| Compound | Symmetry | System | Functional | Result |
|---|---|---|---|---|
| orthorhombic Mo₂TiSi₆ | C222, no. 21 | +3% shear deformation between [010] and [001] | DFT (LDA) | DOS within ~0.2 eV of EF 0.373 states/eV per atom; strain energy 5.679 meV atom⁻¹; shearing stress (τ) 4.562 GPa |
| monoclinic VTiCs₆O₇ | Pc, no. 7 | - | PBE+U | lattice constant a 7.309 Å; unit cell dimension b 10.07 Å; c-axis length 12.44 Å; angle β between the conventional lattice vectors a and c 124.8 ° |
| AgCuAl | P3m1 | -1.2% uniaxial strain along [0001] | PET-OMAD-S (machine-learned potential) | mean atomic volume 14.5 Å³ per atom |
| tetragonal copper gallium diselenide | P4/mmm, no. 123 | - | PBE+D3(BJ) | DOS within ~0.2 eV of EF 0.403 states/eV per atom; mean Fermi velocity ⟨vF⟩ 7.571 10⁵ m/s |